Na5NpO6 in C2/m, neutral O vacancy (site 2 of 2), 36-atom cell, from the pure elements / r²SCAN / formation energy 2.44 eV
In2AlPAs2 in P-3m1, neutral P interstitial, 24-atom cell, from the pure elements / LAK (remark: doubtful: it includes the strain energy of another functional's geometry) / formation energy 0.52 eV
SnHfMg2O6 in R3, No. 146, neutral tin-on-hafnium antisite, 40-atom cell, from the pure elements / PET-OMat-S (machine-learned potential) / formation energy 5.59 eV
FeSeS in P213, No. 198, neutral hydrogen interstitial, 24-atom cell, from the pure elements / GGA-PBEsol / formation energy 1.09 eV
Y6TaNbO14 in C2/m, neutral Nb interstitial, 44-atom cell, from the pure elements / SevenNet-l3i5 (machine-learned potential) / formation energy 3.54 eV
Pd3Ca2Sb4 in I4/mmm, No. 139, neutral interstitial palladium, 36-atom cell, from the pure elements / r²SCAN / formation energy 0.13 eV
Pb10S9Se in C2/m, neutral S vacancy (site 3 of 5), 40-atom cell, from the pure elements / r2SCAN+SOC (remark: doubtful: it includes the strain energy of another functional's geometry) / formation energy 2.22 eV
Sn2V5Ti in P-4m2, No. 115, neutral vacancy on the titanium sublattice, 32-atom cell, from the pure elements / HSE (remark: doubtful: it includes the strain energy of another functional's geometry) / formation energy 2.30 eV
Pd3Sr3Si in P-1, No. 2, neutral vacancy on the palladium sublattice (next to 3 Si), 28-atom cell, from the pure elements / PET-OMat-S (machine-learned potential) / formation energy 1.91 eV
ThCr2Si2-type Ru2BaAs2 in I4/mmm, No. 139, neutral ruthenium-on-arsenic antisite, 25-atom cell, from the pure elements / r²SCAN / formation energy 4.71 eV
GaIn2BSb4 in Pmm2, No. 25, neutral vacancy on the gallium sublattice, 32-atom cell, from the pure elements / PET-OMat-S (machine-learned potential) / formation energy 1.32 eV
ZnY2Sb4 in P-4m2, No. 115, neutral zinc-on-antimony antisite (site 2 of 3), 28-atom cell, from the pure elements / SG4 (remark: doubtful: it includes the strain energy of another functional's geometry) / formation energy 0.80 eV
Fe2TiSr3O9 in P-3m1, No. 164, neutral vacancy on the strontium sublattice (site 1 of 2), 45-atom cell, from the pure elements / HSE (remark: doubtful: it includes the strain energy of another functional's geometry) / formation energy 9.81 eV
Mo2Se3Te in Pm, No. 6, neutral selenium-on-tellurium antisite, 24-atom cell, from the pure elements / rVV10 / formation energy -0.30 eV
LiKBr2 in Cmcm, No. 63, neutral vacancy on the bromine sublattice (4-fold site), 32-atom cell, from the pure elements / GGA-PBEsol / formation energy 4.20 eV
Pt6Y2P in C2/m, No. 12, neutral interstitial phosphorus, 36-atom cell, from the pure elements / PET-OMAD-S (machine-learned potential) / formation energy 1.27 eV
Ni12PtFe2Mn in I4/mmm, No. 139, neutral vacancy on the iron sublattice, 32-atom cell, from the pure elements / GGA-PBEsol / formation energy 2.06 eV
AlPt4Sc2Ge in Amm2, No. 38, neutral aluminum-on-platinum antisite (next to 1 Al, 2 Ge, 4 Pt and 4 Sc), 24-atom cell, from the pure elements / r²SCAN / formation energy 1.12 eV
AlB5P4As2 in P3m1, No. 156, neutral vacancy on the arsenic sublattice (3-fold site), 36-atom cell, from the pure elements / r²SCAN / formation energy 2.74 eV
FeHf6Ge2 in P31m, No. 157, neutral iron-on-germanium antisite, 27-atom cell, from the pure elements / HSE (remark: doubtful: it includes the strain energy of another functional's geometry) / formation energy 3.54 eV
MgCu8In3 in P3m1, neutral In vacancy (next to 12 Cu, 3 In and 1 Mg), 36-atom cell, from the pure elements / GGA-PBEsol / formation energy 1.33 eV
AlRh2Ti in I4/mmm, No. 139, neutral vacancy on the rhodium sublattice, 32-atom cell, from the pure elements / GGA-PBEsol / formation energy 2.52 eV
Bi2SnZr6 in P31m, No. 157, neutral vacancy on the zirconium sublattice (11-fold site), 27-atom cell, from the pure elements / r2SCAN+SOC (remark: doubtful: it includes the strain energy of another functional's geometry) / formation energy 1.89 eV
IrTi3 in Fm-3m, No. 225, neutral boron interstitial, 32-atom cell, Ir-rich / HSE (remark: doubtful: it includes the strain energy of another functional's geometry) / formation energy -0.25 eV